Calculated properties

r2SCAN meta-GGA predicts that Ir15Os3W14 (space group Pm) has a theoretical band gap of 0.00 eV.
RPBE gives the (01-12) surface of CuCrO2 (space group R-3m) an adsorption energy of O by RPBE of 0.74 eV, an adsorption energy of CO by RPBE of -0.46 eV and an adsorption energy of O less that of CO by RPBE of 1.21 eV.
r²SCAN+rVV10 predicts that Ba5Ge5N2 (space group Imm2) has a density of 5.72 g/cm³, an energy above competing phases of 146 meV/atom, a cohesive energy of 4.03 eV/atom and a states at Fermi level of 0.20 per eV per atom.
r2SCAN meta-GGA predicts that Na3Ga3WO14As2 (space group P321) has a formation energy of -1.96 eV/atom.